Computed values

Crystal  Space group  Case  Functional  Remark  Result
gas-phase reaction MoHCp(CO)3 → MoCp(CO)3 + H  -  -  a collision-limit estimate on CCSD(T)//PBE0-D3(BJ) with Lindemann falloff  not checked against measurements  log10(k_max / s⁻¹) at 300 °C in 100 Pa N2, with k_max an upper bound on the rate constant -9.9
AlH(CH3)I(ads) on Al3Ta(110) with Al termination  -  -  rev-vdW-DF2  -  ΔZPVE on adsorption 0.03 eV; sum of net atomic Bader charges over the adsorbate -0.78 e; work-function difference between the surface with and without the adsorbate, one adsorbate per 1.4 nm² 0.25 eV; highest-frequency harmonic mode of the adsorbate 3004 cm⁻¹
beta-Si3N4  P6_3/m  Si-site Y, overall spin moment 1 μB when the defect charge is 0, 0 μB when it is -1  DD-r2SCAN  such values missed their lab check  FWHM at 0 K of the luminescence from electron capture by a centre of charge 0 0.66 eV
BaZnSi  P63/mmc  r2SCAN structure  PBEsol + Boltzmann transport with a constant mean free path  the same calculation in r2SCAN missed its lab check; the mean Hall coefficient's sign depends on the scattering that is assumed; so anisotropic that a polycrystal's value can lie far from the mean  weak-field ordinary Hall coefficient at 295 K with the magnetic field along the a axis -16.4 ×10⁻¹⁰ m³/C; low-field ordinary Hall coefficient R_H at 295 K for B ∥ c 6.83 ×10⁻¹⁰ m³/C; orientation-averaged normal Hall coefficient at 295 K (low field, negative for n-type conduction) -8.63 ×10⁻¹⁰ m³/C